Simulation summary

PBEsol on HSE06 geometries predicts that Ba on Hf's site next to Nb on Hf's site in monoclinic HfO2 (P21/c) (charge 0, spin 1/2, about C1 symmetry) (remark: this charge is never the stable one) has a spin population summed over all Ba atoms of 0.03 electrons, a spin population summed over all Hf atoms of -0.01 electrons, a spin population summed over all Nb atoms of 0.00 electrons and a spin population summed over all O atoms of 0.99 electrons.